{"compound": "BeS", "space_group": "P4₂/mnm, no. 136", "method": "HSE06", "remark": "doubtful: it includes the strain energy of another functional's geometry", "E_f [eV per atom]": -1.14, "observed": "BeS (zincblende, F-43m): formation enthalpy = -56 kcal/mol (298.15 K, solution calorimetry)"}